DFT results

| Crystal | Symmetry | System | Method | Result |
|---|---|---|---|---|
| Cr2MnN | C2221, orthorhombic | - | r²SCAN | enthalpy of formation -0.29 eV/atom |
| Br6Cs2MnTi | P4/mmm, tetragonal | double counting: following, kelvin: 600 | PBEsol+DMFT at 600 K | magnetic-ion share of the DOS at whichever edge of that gap has the smaller share 87 % |
| As2BaCoMn | P4/mmm, tetragonal | - | r²SCAN | maximum magnetic moment on an individual atom 3.89 μB; net magnetization 0.08 T; absolute value of the spin polarization at E_F 19 %; FM stabilisation energy against the most favourable competing order -232 meV per magnetic atom |
| Cs2P7Rb | Cm, monoclinic | - | r²SCAN+rVV10 | theoretical density 2.84 g/cm^3; energy of cohesion 3.21 eV/atom |